DFT results

- Ti2PtGe2 (C2/m): r2SCAN meta-GGA Ge 4p electron count per atom (filled states) 3.1, mean energy of the filled germanium 4p states measured from the Fermi level -4.04 eV
- perfluoropentacene (tetradecafluoropentacene): r2SCAN+rVV10 C 2p electron count per atom (filled states) 2.2, band center ε_2p − E<sub>VBM</sub> of occupied C states -6.87 eV, F 2p electron count per atom (filled states) 5.0, band center ε_2p − E<sub>VBM</sub> of occupied F states -7.57 eV
- NaTlHgF<sub>6</sub> (P4<sub>2</sub>nm): r2SCAN meta-GGA Tl 6s electron count per atom (filled states) 0.6, band center ε_6s − E<sub>VBM</sub> of occupied Tl states -5.17 eV, Tl 6p electron count per atom (filled states) 0.5, band center ε_6p − E<sub>VBM</sub> of occupied Tl states -2.91 eV, Hg 5d electron count per atom (filled states) 9.9, band center ε_5d − E<sub>VBM</sub> of occupied Hg states -3.49 eV
- C<sub>12</sub>H<sub>10</sub>B<sub>2</sub>N<sub>2</sub>O<sub>2</sub> (P2<sub>1</sub>/c): r2SCAN+rVV10 O 2p electron count per atom (filled states) 4.6, band center ε_2p − E<sub>VBM</sub> of occupied O states -5.46 eV, N 2p electron count per atom (filled states) 4.0, band center ε_2p − E<sub>VBM</sub> of occupied N states -5.89 eV
- Ti<sub>6</sub>CrGa<sub>2</sub> (P-62m): r2SCAN meta-GGA Ga 4p electron count per atom (filled states) 2.7, mean energy of the filled gallium 4p states measured from the Fermi level -2.29 eV
- Nb<sub>2</sub>MoRu<sub>5</sub>B<sub>2</sub> (P4/mbm): r2SCAN meta-GGA B 2p electron count per atom (filled states) 2.4, mean energy of the filled boron 2p states measured from the Fermi level -4.78 eV
- C<sub>10</sub>H<sub>8</sub>Cl<sub>2</sub>N<sub>2</sub>OPb (C2): r2SCAN+rVV10 Cl 3p electron count per atom (filled states) 5.5, band center ε_3p − E<sub>VBM</sub> of occupied Cl states -1.75 eV
- SrNpVO<sub>6</sub> (P312): r2SCAN+U O 2p electron count per atom (filled states) 4.7, band center ε_2p − E<sub>VBM</sub> of occupied O states -3.61 eV
- YMg<sub>3</sub>Cu<sub>2</sub> (P6<sub>3</sub>/mmc): r2SCAN meta-GGA Y 4d electron count per atom (filled states) 2.6, mean energy of the filled yttrium 4d states measured from the Fermi level -1.66 eV, Cu 3d electron count per atom (filled states) 9.8, mean energy of the filled copper 3d states measured from the Fermi level -2.99 eV
- Na<sub>4</sub>Zr<sub>2</sub>Ge<sub>3</sub>O<sub>12</sub> (R-3c): r2SCAN meta-GGA O 2p electron count per atom (filled states) 5.1, band center ε_2p − E<sub>VBM</sub> of occupied O states -1.84 eV
- VCuSn<sub>4</sub> (P4/mcc): r2SCAN meta-GGA V 3d electron count per atom (filled states) 4.0, mean energy of the filled vanadium 3d states measured from the Fermi level -1.57 eV, Cu 3d electron count per atom (filled states) 9.7, mean energy of the filled copper 3d states measured from the Fermi level -3.50 eV, Sn 5s electron count per atom (filled states) 1.6, mean energy of the filled tin 5s states measured from the Fermi level -7.07 eV
- potassium tetrafluorogallate (Cmcm): r2SCAN meta-GGA F 2p electron count per atom (filled states) 5.7, band center ε_2p − E<sub>VBM</sub> of occupied F states -1.28 eV
- Sr<sub>4</sub>Au<sub>3</sub>Sn (Pmm2): r2SCAN meta-GGA Au 5d electron count per atom (filled states) 9.8, mean energy of the filled gold 5d states measured from the Fermi level -4.61 eV, Sn 5s electron count per atom (filled states) 1.7, mean energy of the filled tin 5s states measured from the Fermi level -6.99 eV, Sn 5p electron count per atom (filled states) 3.9, mean energy of the filled tin 5p states measured from the Fermi level -1.49 eV
- CsNbBr<sub>3</sub>Cl<sub>3</sub> (R3m): r2SCAN+rVV10 Cs 5p electron count per atom (filled states) 6.0, band center ε_5p − E<sub>VBM</sub> of occupied Cs states -6.51 eV, Nb 4d electron count per atom (filled states) 3.5, Br 4p electron count per atom (filled states) 5.3, band center ε_4p − E<sub>VBM</sub> of occupied Br states -1.44 eV, Cl 3p electron count per atom (filled states) 5.4
- Mg<sub>2</sub>CdO<sub>3</sub> (P-3m1): r2SCAN meta-GGA Cd 4d electron count per atom (filled states) 9.9, band center ε_4d − E<sub>VBM</sub> of occupied Cd states -6.66 eV, O 2p electron count per atom (filled states) 5.4, band center ε_2p − E<sub>VBM</sub> of occupied O states -1.85 eV
- Gd<sub>2</sub>AgAl<sub>3</sub> (R-3m): r2SCAN meta-GGA Gd 5d electron count per atom (filled states) 2.3, mean energy of the filled gadolinium 5d states measured from the Fermi level -1.95 eV, Gd 4f electron count per atom (filled states) 7.0, mean energy of the filled gadolinium 4f states measured from the Fermi level -5.33 eV, Ag 4d electron count per atom (filled states) 9.7, mean energy of the filled silver 4d states measured from the Fermi level -5.56 eV
- TiNi<sub>10</sub>B<sub>3</sub> (Fm-3m): r2SCAN meta-GGA Ti 3d electron count per atom (filled states) 2.8, mean energy of the filled titanium 3d states measured from the Fermi level -2.81 eV, Ni 3d electron count per atom (filled states) 8.8, mean energy of the filled nickel 3d states measured from the Fermi level -2.28 eV, B 2p electron count per atom (filled states) 2.8, mean energy of the filled boron 2p states measured from the Fermi level -4.79 eV
- Heusler TbCu2In: r2SCAN meta-GGA Tb 5d electron count per atom (filled states) 2.6, mean energy of the filled terbium 5d states measured from the Fermi level -2.32 eV, Cu 3d electron count per atom (filled states) 9.7, mean energy of the filled copper 3d states measured from the Fermi level -3.00 eV, In 5s electron count per atom (filled states) 1.2, mean energy of the filled indium 5s states measured from the Fermi level -6.08 eV
- SrHPO<sub>3</sub>·H<sub>2</sub>O (P2<sub>1</sub>/c): r2SCAN+rVV10 H 1s electron count per atom (filled states) 0.6, band center ε_1s − E<sub>VBM</sub> of occupied H states -4.86 eV, P 3p electron count per atom (filled states) 1.4, band center ε_3p − E<sub>VBM</sub> of occupied P states -4.79 eV, O 2p electron count per atom (filled states) 5.1, band center ε_2p − E<sub>VBM</sub> of occupied O states -2.37 eV
- Pr3Au3Bi4 (I-43d): r2SCAN+rVV10 Pr 5d electron count per atom (filled states) 2.2, band center ε_5d − E<sub>VBM</sub> of occupied Pr states -2.31 eV, Au 5d electron count per atom (filled states) 9.6, band center ε_5d − E<sub>VBM</sub> of occupied Au states -4.89 eV, Bi 6s electron count per atom (filled states) 1.7, band center ε_6s − E<sub>VBM</sub> of occupied Bi states -10.84 eV
- Ti4Rh3Pd (Pmma): r2SCAN meta-GGA Ti 3d electron count per atom (filled states) 2.8, mean energy of the filled titanium 3d states measured from the Fermi level -2.34 eV, Rh 4d electron count per atom (filled states) 8.3, mean energy of the filled rhodium 4d states measured from the Fermi level -3.27 eV, Pd 4d electron count per atom (filled states) 9.2, mean energy of the filled palladium 4d states measured from the Fermi level -4.22 eV
- CdAmTiSbO<sub>7</sub> (Imma): r2SCAN meta-GGA Cd 4d electron count per atom (filled states) 9.9, band center ε_4d − E<sub>VBM</sub> of occupied Cd states -8.59 eV, Am 6d electron count per atom (filled states) 1.1, band center ε_6d − E<sub>VBM</sub> of occupied Am states -5.09 eV, Am 5f electron count per atom (filled states) 6.3, band center ε_5f − E<sub>VBM</sub> of occupied Am states -0.91 eV
- C<sub>11</sub>H<sub>14</sub>N<sub>2</sub>O<sub>4</sub> (P2<sub>1</sub>): r2SCAN+rVV10 C 2p electron count per atom (filled states) 2.8, band center ε_2p − E<sub>VBM</sub> of occupied C states -5.16 eV, H 1s electron count per atom (filled states) 0.7, band center ε_1s − E<sub>VBM</sub> of occupied H states -5.54 eV, O 2p electron count per atom (filled states) 4.4, band center ε_2p − E<sub>VBM</sub> of occupied O states -3.94 eV
- Hf<sub>6</sub>CoSb<sub>2</sub> (P-62m): r2SCAN meta-GGA Hf 5d electron count per atom (filled states) 3.1, mean energy of the filled hafnium 5d states measured from the Fermi level -1.96 eV, Co 3d electron count per atom (filled states) 7.8, mean energy of the filled cobalt 3d states measured from the Fermi level -2.01 eV, Sb 5s electron count per atom (filled states) 1.4, mean energy of the filled antimony 5s states measured from the Fermi level -10.58 eV
- InGeSbO<sub>6</sub> (P4<sub>2</sub>nm): r2SCAN meta-GGA O 2p electron count per atom (filled states) 5.0, band center ε_2p − E<sub>VBM</sub> of occupied O states -2.80 eV
- NbV<sub>2</sub>Co<sub>9</sub> (P4/mmm): r2SCAN meta-GGA Nb 4d electron count per atom (filled states) 4.4, mean energy of the filled niobium 4d states measured from the Fermi level -3.48 eV, V 3d electron count per atom (filled states) 3.9, mean energy of the filled vanadium 3d states measured from the Fermi level -2.83 eV, Co 3d electron count per atom (filled states) 7.9, mean energy of the filled cobalt 3d states measured from the Fermi level -2.32 eV
- MnTi5(PO4)6 (P1): r2SCAN+U O 2p electron count per atom (filled states) 5.0, band center ε_2p − E<sub>VBM</sub> of occupied O states -5.30 eV
- Ba<sub>6</sub>Au<sub>2</sub>Zn (Fmmm): r2SCAN+rVV10 Ba 5p electron count per atom (filled states) 6.0, mean energy of the filled barium 5p states measured from the Fermi level -14.38 eV, Au 5d electron count per atom (filled states) 9.8, mean energy of the filled gold 5d states measured from the Fermi level -4.54 eV, Zn 3d electron count per atom (filled states) 10, mean energy of the filled zinc 3d states measured from the Fermi level -7.22 eV
- C<sub>9</sub>H<sub>14</sub>ClNO<sub>4</sub> (P-1): r2SCAN+rVV10 C 2p electron count per atom (filled states) 3.0, band center ε_2p − E<sub>VBM</sub> of occupied C states -4.14 eV, H 1s electron count per atom (filled states) 0.7, band center ε_1s − E<sub>VBM</sub> of occupied H states -5.28 eV, O 2p electron count per atom (filled states) 4.7, band center ε_2p − E<sub>VBM</sub> of occupied O states -3.71 eV
- Ba<sub>3</sub>Pd<sub>4</sub>P<sub>4</sub> (C2/m): r2SCAN meta-GGA Ba 5p electron count per atom (filled states) 6.0, mean energy of the filled barium 5p states measured from the Fermi level -13.27 eV, Pd 4d electron count per atom (filled states) 9.3, mean energy of the filled palladium 4d states measured from the Fermi level -3.17 eV, P 3p electron count per atom (filled states) 4.1, mean energy of the filled phosphorus 3p states measured from the Fermi level -3.24 eV
- Sr<sub>2</sub>Ga<sub>3</sub>Si<sub>2</sub> (C2/m): r2SCAN meta-GGA Ga 4s electron count per atom (filled states) 1.3, mean energy of the filled gallium 4s states measured from the Fermi level -6.17 eV, Ga 4p electron count per atom (filled states) 2.3, mean energy of the filled gallium 4p states measured from the Fermi level -3.11 eV, Si 3p electron count per atom (filled states) 3.1, mean energy of the filled silicon 3p states measured from the Fermi level -3.54 eV
- K<sub>2</sub>ThIrO<sub>6</sub> (Fm-3m): r2SCAN meta-GGA K 3p electron count per atom (filled states) 6.0, band center ε_3p − E<sub>VBM</sub> of occupied K states -12.49 eV, Th 6d electron count per atom (filled states) 1.5, band center ε_6d − E<sub>VBM</sub> of occupied Th states -3.26 eV, Th 5f electron count per atom (filled states) 0.7, band center ε_5f − E<sub>VBM</sub> of occupied Th states -2.39 eV